Task: estimate the revPBE0 result for monoclinic Ga2Ag2S3Te in C2, No. 5 (biaxial ε_∥ = +1.5%, (010) plane).
Answer: calculated band gap 2.59 eV

Task: estimate the HSE06 result for orthorhombic yttrium scandium indium nitride Y2ScInN4 in Pmm2, No. 25 (uniaxial strain ∥ [001]: -3.6%, transverse dimensions constant).
Answer: calculated band gap 1.73 eV